formula  symmetry  system  theory  remark  result
orthorhombic titanium trisulfide  Cmcm  free-standing 2D crystal, 1-layer  rVV10  -  cleavage energy Ecl 0.38 J m⁻²
triclinic MgCd2ZnTe4  P1  Ag_Mg, substituted fraction x = 1/4  DFT-LDA  doubtful: it includes the strain energy of another functional's geometry  substitution energy E_sub 2.14 eV
CV2  Pbcn  (110) surface, 10.6 Å film  HSEsol  -  DOS near EF (about ±0.2 eV) 0.364 states/eV per atom
tetragonal LaYAl2  P4/mmm  (110) slab, 15.5 Å thick layer  PET-MAD-S 1.6 (machine-learned potential)  -  γ_surf 1.04 J m⁻²
orthorhombic YWN3  Ama2  (100) slab, 7.5 Å thick layer  r2SCAN+SOC  -  IP 4.62 eV
trigonal InAl3N2As2  P3m1  (11-20) slab, 7.3 Å thick layer  r2SCAN meta-GGA  doubtful: it includes the strain energy of another functional's geometry  γ_surf 0.44 J m⁻²
orthorhombic BeZn2Te3  Imm2  (100) slab, 10.4 Å thick layer  r2SCAN+rVV10  -  EA 3.28 eV
ε-indium monoselenide  -  Al_Se (site 1 of 2), substituted fraction x = 1/16  r2SCAN+D3(BJ)  doubtful: the moment doesn't fit the electron count, so bands are partly filled on this k-mesh  total spin moment per cell 0.777 μB; largest on-site spin moment 0.167 μB